Calculated properties

When cyclododecasulfur (elemental sulfur) (-3% (001) biaxial strain) is calculated with rev-vdW-DF2, the average electron effective mass is 0.54 m₀.

When Nb2CoSb (P21/m) is calculated with optPBE-vdW, the enthalpy of formation is -0.1 eV per atom.

When In₂Ga₃P₅ (Imm2) is calculated with DD-RSH-CAM, the calculated energy gap is 1.9 eV. When Ga0.6In0.4P (alloy, F-43m) is measured, the band gap is 1.85 eV (approximate, 30-35 nm film made by In ion implantation into GaP(111) and annealing).

When HfTiAsP (P63mc) is calculated with OFR2, the volume is 17 A^3/atom.

When PdSBr (C2/m) is calculated with rev-vdW-DF2 (remark: doubtful), the reciprocal of the direction-averaged inverse hole effective mass is 1.274 m₀.

We ran GGA-PBEsol on ScNiC₂ (Amm2) and found that its density of states within about 0.2 eV of the Fermi energy is 0.359 states/eV per atom, its avg. Fermi velocity vF is 3.063 10⁵ m/s, its Hill-averaged shear modulus GH is 105.0 GPa, its Young's modulus E in the Hill approximation is 265.0 GPa, its Poisson's ratio from the Hill-averaged bulk and shear moduli is 0.263 and its polycrystalline P-wave velocity is 7.985 km s⁻¹.

We ran LDA on HfTiCSi (Pm) and found that its density of states within about 0.2 eV of the Fermi energy is 0.388 states/eV per atom.

When CaInVF₆ (P312) (uniaxially strained by +2% along [0001]) is calculated with LDA+U, the net magnetic moment μ is 0.2 μB/atom.

We ran HSE06+D3 on 1T-HfS2 (P-3m1) and found that its volume is 23 A^3/atom.

When Ge3Si4C3 (R3m) is calculated with TM, the calculated energy gap is 0.0 eV.

We ran GGA-PBEsol on Mn₆ZnSn (Pm) (pressure: 4 GPa) and found that its net magnetic moment μ is 0.0 μB/atom.

We ran MACE-MPA-0 (machine-learned potential) on CuPt-ordered In₂AsSb (R3m) (pressure: 4 GPa) and found that its volume is 31 A^3/atom.